Calculated properties

* LiMg4Sb3 in P-31m: r²SCAN+rVV10 volume 24.6 Å³ per atom
* beryllium phosphide (BeP) in #139: r²SCAN volume 15.4 Å³ per atom